Calculated properties

We ran rev-vdW-DF2 on a two-dimensional (2D) nanosheet of Nb$_{2}$Te (space group P4/nmm) (1-layer) and found that its N(E) within ~0.2 eV of E$_{F}$ is 0.752 states/eV per atom.
When Sc4Sb4Se3S (space group I4mm) is calculated with r2SCAN, the heat of formation is -1.20 eV/atom.